DFT results

Task: estimate the revPBE+D3(BJ) result for KRbO (P4/nmm) (remark: doubtful).
Answer: orientationally averaged effective hole mass (harmonic average) 3.817 m_0

Task: estimate the MACE-MPA-0 (machine-learned potential) result for Heusler Ni2MnSn (Fm-3m) (-1.5% biaxial strain in the (111) plane).
Answer: energy relative to the unstrained structure 6.091 meV per atom and mean in-plane stress σ_∥ (positive = tensile) -4.746 GPa

Task: estimate the PET-OMat-S+D3(BJ) (machine-learned potential) result for Cd3Cs2As2Se (P6/mmm).
Answer: minimum optical phonon frequency ω_min at the Γ point (imaginary modes negative) -34.25 cm^-1

Q: What does LDA give for GaSbSeTe2 (R3m)?
A: The V/N is 26.8 Å^3/atom.

Task: estimate the rev-vdW-DF2 result for MoSSe (P63mc) (+2.4% biaxial strain in the (0001) plane).
Answer: energy relative to the unstrained structure 15.83 meV per atom and mean in-plane stress σ_∥ (positive = tensile) 5.239 GPa

Q: What does r2SCAN give for SnCdMgGeO6 (R3) (-2% uniaxial strain along [1-100])?
A: The computed energy gap is 2.29 eV.

Task: estimate the MACE-MPA-0 (machine-learned potential) result for Pd4WNb3Si4 (Pm).
Answer: minimum optical phonon frequency ω_min at the Γ point (imaginary modes negative) 79.62 cm^-1

Task: estimate the r2SCAN result for TaWAl6 (P4/mmm) (remark: doubtful: it includes the strain energy of another functional's geometry).
Answer: enthalpy of formation -0.26 eV atom⁻¹